hexagonal TiPtSi (No. 186); vdW-DF-cx; density of states N(E) averaged over approximately EF ± 0.2 eV 0.337 states/eV per atom
ZrAuCd2 (P4/mmm); SCAN; density of states N(E) averaged over approximately EF ± 0.2 eV 0.687 states/eV per atom; average Fermi velocity 5.098 10⁵ m/s